Q: What does PBEsol give for Hf2CuPd (space group Pmm2) (3 + 3 superlattice)?
A: The density of states N(E) averaged over approximately EF ± 0.4 eV is 0.584 states/eV per atom.

Task: estimate the PBEsol+DMFT result for Na2RhSbSe4 (space group P2/m) (SL with (m, n) = (1, 1)).
Answer: largest lasting magnetic moment of any d shell in the paramagnetic regime 0.043 μB, largest instantaneous d-shell magnetic moment 1.163 μB and mass enhancement factor 1.045

Q: What does PBEsol+DMFT give for VCrGaC (space group P-3m1)?
A: The largest lasting magnetic moment of any d shell in the paramagnetic regime is 0.275 μB, the largest instantaneous d-shell magnetic moment is 1.932 μB and the mass enhancement factor is 1.264.

Task: estimate the PET-OMat-S (machine-learned potential) result for HfTiPd6 (space group P4/mmm) (1 + 1 superlattice).
Answer: GH 82.02 GPa, Young's modulus (Voigt–Reuss–Hill average) 213.1 GPa, Poisson's ratio from the Hill-averaged bulk and shear moduli 0.299, polycrystalline longitudinal elastic wave velocity vl 4.984 km s⁻¹, aggregate shear-wave velocity VS 2.670 km s⁻¹ and Debye characteristic temperature from elastic data 355.3 K